Relaxed structures from a DFT study of the reaction AsH3(g) + Cl* → AsH2* + HCl(g) (exchange with a surface group; the two bonds swap partners) at a surface Ge atom on Cl-covered Ge(001)-2×1

They can include metastable forms and reference structures, such as a clean host or a free molecule. Learned potentials proposed many of the starting structures, and made any amorphous part.

A slab (AsCl16Ge112H35), relaxed in r2SCAN+rVV10 with the first 64 atoms held:
164
Lattice="16.001 0 0 0 16.001 0 0 0 27.5" pbc="T T F"
H 2 0.829 6
H 6 0.829 6
H 10.001 0.829 6
H 14.001 0.829 6
H 2 3.171 6
H 6 3.171 6
H 10.001 3.171 6
H 14.001 3.171 6
H 2 4.829 6
H 6 4.829 6
H 10.001 4.829 6
H 14.001 4.829 6
H 2 7.171 6
H 6 7.171 6
H 10.001 7.171 6
H 14.001 7.171 6
H 2 8.83 6
H 6 8.83 6
H 10.001 8.83 6
H 14.001 8.83 6
H 2 11.172 6
H 6 11.172 6
H 10.001 11.172 6
H 14.001 11.172 6
H 2 12.83 6
H 6 12.83 6
H 10.001 12.83 6
H 14.001 12.83 6
H 2 15.172 6
H 6 15.172 6
H 10.001 15.172 6
H 14.001 15.172 6
Ge 2 2 7
Ge 6 2 7
Ge 10.001 2 7
Ge 14.001 2 7
Ge 2 6 7
Ge 6 6 7
Ge 10.001 6 7
Ge 14.001 6 7
Ge 2 10.001 7
Ge 6 10.001 7
Ge 10.001 10.001 7
Ge 14.001 10.001 7
Ge 2 14.001 7
Ge 6 14.001 7
Ge 10.001 14.001 7
Ge 14.001 14.001 7
Ge 0 2 8.414
Ge 4 2 8.414
Ge 8.001 2 8.414
Ge 12.001 2 8.414
Ge 0 6 8.414
Ge 4 6 8.414
Ge 8.001 6 8.414
Ge 12.001 6 8.414
Ge 0 10.001 8.414
Ge 4 10.001 8.414
Ge 8.001 10.001 8.414
Ge 12.001 10.001 8.414
Ge 0 14.001 8.414
Ge 4 14.001 8.414
Ge 8.001 14.001 8.414
Ge 12.001 14.001 8.414
Ge 4.027 0 9.823
Ge 7.973 0 9.823
Ge 12.028 0 9.823
Ge 15.974 0 9.823
Ge 4.027 4 9.823
Ge 7.973 4.001 9.823
Ge 12.028 4 9.823
Ge 15.973 4 9.823
Ge 4.027 8 9.823
Ge 7.973 8.001 9.823
Ge 12.028 8 9.823
Ge 15.974 8.001 9.823
Ge 4.027 12.001 9.823
Ge 7.973 12.001 9.822
Ge 12.028 12.001 9.822
Ge 15.974 12.001 9.823
Ge 2 0 11.161
Ge 10 0 11.16
Ge 2 4 11.16
Ge 10 4 11.16
Ge 2 8 11.161
Ge 10 8 11.16
Ge 2 12.001 11.161
Ge 10 12.002 11.158
Ge 6 0 11.31
Ge 14.001 0 11.309
Ge 6 4 11.31
Ge 14.001 4.001 11.31
Ge 6 8 11.31
Ge 14.001 8 11.31
Ge 6 12.001 11.309
Ge 14.001 12.001 11.309
Ge 2 2 12.537
Ge 10 2 12.535
Ge 1.999 6 12.536
Ge 10 6 12.537
Ge 2 10 12.537
Ge 10 10.002 12.533
Ge 2 14.001 12.537
Ge 10 14.001 12.536
Ge 6.001 2.001 12.767
Ge 14.001 2 12.766
Ge 6.001 6 12.767
Ge 14 6 12.767
Ge 6 10.001 12.765
Ge 14.002 10.001 12.765
Ge 6 14.001 12.766
Ge 14.001 14.001 12.766
Ge 0.089 2.001 14.081
Ge 3.911 2.001 14.08
Ge 8.091 2.001 14.08
Ge 11.911 2 14.077
Ge 0.089 6 14.08
Ge 3.91 6.001 14.079
Ge 8.09 6 14.082
Ge 11.91 6 14.081
Ge 0.089 10 14.081
Ge 3.911 10.001 14.08
Ge 8.091 10.002 14.076
Ge 11.911 10.002 14.075
Ge 0.089 14 14.08
Ge 3.911 14.001 14.08
Ge 8.09 14.001 14.08
Ge 11.912 14.001 14.079
Ge 0.739 0 15.335
Ge 3.26 0.001 15.336
Ge 8.74 0 15.335
Ge 11.261 0.001 15.335
Ge 0.739 4 15.338
Ge 3.261 4.001 15.336
Ge 8.741 3.999 15.339
Ge 11.264 3.998 15.336
Ge 0.739 8 15.336
Ge 3.26 8.001 15.335
Ge 8.739 8.003 15.333
Ge 11.261 8.004 15.331
Ge 0.739 12 15.337
Ge 3.261 12.001 15.335
Ge 8.741 12 15.335
Ge 11.262 12.001 15.334
Cl 12.023 3.993 17.347
Cl 7.992 8.011 17.35
Cl 12.017 8.011 17.346
Cl -0.001 -0.001 17.354
Cl 3.998 0.002 17.355
Cl 11.997 0 17.356
Cl 0.003 4.001 17.358
Cl 4 4.003 17.355
Cl 7.994 3.99 17.356
Cl -0.001 7.999 17.355
Cl 4.001 8 17.354
Cl 0.005 12 17.358
Cl 3.999 12 17.355
Cl 8.006 11.996 17.356
Cl 12.002 12 17.353
Cl 8.003 15.999 17.355
H 9.837 5.947 18.896
As 10.579 6.145 20.199
H 9.814 7.423 20.487
H 9.56 5.315 20.956

A slab (AsCl15Ge112H34), relaxed in r2SCAN+rVV10 with the first 64 atoms held:
162
Lattice="16.001 0 0 0 16.001 0 0 0 27.5" pbc="T T F"
H 2 0.829 6
H 6 0.829 6
H 10.001 0.829 6
H 14.001 0.829 6
H 2 3.171 6
H 6 3.171 6
H 10.001 3.171 6
H 14.001 3.171 6
H 2 4.829 6
H 6 4.829 6
H 10.001 4.829 6
H 14.001 4.829 6
H 2 7.171 6
H 6 7.171 6
H 10.001 7.171 6
H 14.001 7.171 6
H 2 8.83 6
H 6 8.83 6
H 10.001 8.83 6
H 14.001 8.83 6
H 2 11.172 6
H 6 11.172 6
H 10.001 11.172 6
H 14.001 11.172 6
H 2 12.83 6
H 6 12.83 6
H 10.001 12.83 6
H 14.001 12.83 6
H 2 15.172 6
H 6 15.172 6
H 10.001 15.172 6
H 14.001 15.172 6
Ge 2 2 7
Ge 6 2 7
Ge 10.001 2 7
Ge 14.001 2 7
Ge 2 6 7
Ge 6 6 7
Ge 10.001 6 7
Ge 14.001 6 7
Ge 2 10.001 7
Ge 6 10.001 7
Ge 10.001 10.001 7
Ge 14.001 10.001 7
Ge 2 14.001 7
Ge 6 14.001 7
Ge 10.001 14.001 7
Ge 14.001 14.001 7
Ge 0 2 8.414
Ge 4 2 8.414
Ge 8.001 2 8.414
Ge 12.001 2 8.414
Ge 0 6 8.414
Ge 4 6 8.414
Ge 8.001 6 8.414
Ge 12.001 6 8.414
Ge 0 10.001 8.414
Ge 4 10.001 8.414
Ge 8.001 10.001 8.414
Ge 12.001 10.001 8.414
Ge 0 14.001 8.414
Ge 4 14.001 8.414
Ge 8.001 14.001 8.414
Ge 12.001 14.001 8.414
Ge 4.026 0 9.822
Ge 7.973 0 9.822
Ge 12.028 0 9.822
Ge 15.973 0 9.823
Ge 4.03 4.001 9.825
Ge 7.973 4 9.823
Ge 12.026 4 9.823
Ge 15.974 4 9.822
Ge 4.028 8 9.822
Ge 7.973 8.001 9.823
Ge 12.027 8 9.821
Ge 15.973 8.001 9.822
Ge 4.031 11.999 9.825
Ge 7.973 12.001 9.822
Ge 12.026 12 9.823
Ge 15.974 12.001 9.822
Ge 2 0 11.16
Ge 10 0.001 11.159
Ge 2.001 4 11.159
Ge 9.999 4.002 11.161
Ge 2 8 11.158
Ge 10.001 8.001 11.158
Ge 2.001 12.001 11.158
Ge 9.998 11.999 11.161
Ge 5.999 0 11.307
Ge 14 0 11.31
Ge 6.004 4.005 11.314
Ge 14 4 11.307
Ge 6 8.001 11.31
Ge 14 8 11.307
Ge 6.004 11.996 11.315
Ge 14 12.001 11.307
Ge 2 2.001 12.536
Ge 10 2.001 12.535
Ge 2 6 12.535
Ge 9.999 6.003 12.534
Ge 1.999 10.001 12.534
Ge 9.997 9.998 12.535
Ge 1.999 14 12.535
Ge 10.001 14.002 12.534
Ge 5.999 2 12.763
Ge 13.999 2.001 12.766
Ge 6.012 6.007 12.773
Ge 13.998 6 12.762
Ge 6.012 9.994 12.775
Ge 13.998 10.001 12.762
Ge 5.999 14.001 12.764
Ge 13.999 14 12.765
Ge 0.088 2.001 14.078
Ge 3.911 2 14.079
Ge 8.087 1.999 14.077
Ge 11.91 2.002 14.081
Ge 0.086 5.999 14.076
Ge 3.914 6.002 14.076
Ge 8.104 6.045 14.089
Ge 11.909 6.005 14.073
Ge 0.086 10.002 14.076
Ge 3.913 10.001 14.075
Ge 8.103 9.954 14.095
Ge 11.909 9.997 14.072
Ge 0.088 14 14.078
Ge 3.911 14 14.078
Ge 8.089 14 14.075
Ge 11.91 14 14.08
Ge 0.738 -0.001 15.332
Ge 3.259 0 15.333
Ge 8.74 -0.001 15.333
Ge 11.261 0.001 15.334
Ge 0.739 4.001 15.334
Ge 3.26 4.003 15.332
Ge 8.73 4.015 15.308
Ge 11.253 4.006 15.327
Ge 0.732 8 15.329
Ge 3.251 8.002 15.324
Ge 11.233 8.002 15.317
Ge 0.738 12 15.334
Ge 3.26 11.999 15.331
Ge 8.732 11.987 15.31
Ge 11.255 11.997 15.327
Ge 8.719 7.998 15.447
Cl 7.977 4.03 17.334
Cl 12.052 8.002 17.318
Cl 7.978 11.992 17.336
Cl 3.996 -0.002 17.354
Cl 8.001 -0.001 17.354
Cl 11.998 0 17.355
Cl 0.002 4.001 17.355
Cl 3.998 4.006 17.354
Cl 11.971 4.011 17.357
Cl 0.009 8.002 17.354
Cl 3.978 8.004 17.352
Cl 0.003 12 17.355
Cl 4 11.997 17.353
Cl 11.974 11.991 17.357
Cl 0 15.999 17.353
As 7.934 7.98 17.749
H 8.994 6.944 18.09
H 8.889 9.117 18.074
